r2SCAN+rVV10 gives a Cl atom (bonded to 3 La of the surface; accepting an H bond from O) of reacted SiHCl3 (split into Cl2HSi (on O) and Cl (on La)) on hydroxylated hexagonal La<sub>2</sub>O<sub>3</sub>(0001) with a surface OH concentration of 10.0 × 10¹⁴ cm⁻² (adsorption density 0.83 nm⁻²) (remark: one of several forms of this termination; the surface is metastable, as it has a lower form; other products may be lower) a shortest adsorbate–surface Cl–La distance of 3.06 Å, a largest Cl(adsorbate)–La(surface) bond distance of 3.14 Å, a H···acceptor distance of the hydrogen bond accepted from O of 2.51 Å and a Δz above the uppermost heavy atom of the adsorbate-free surface of 0.3 Å.